At the PBEsol on HSE06 geometries level, Ag on Si's site in diamond cubic Si in Fd-3m (charge -1, spin 1, about C3v symmetry, nucleus: Si with 4 Si at 2.32 to 2.36 Å, 3.82 Å from the atom with the most spin, mean of 3 alike) (remark: the ground state is unsure; the isotropic part lacks core polarization) shows an isotropic ²⁹Si hyperfine coupling a of -5.37 MHz and an axial ²⁹Si hyperfine coupling b (A∥ = a + 2b) of -1.22 MHz.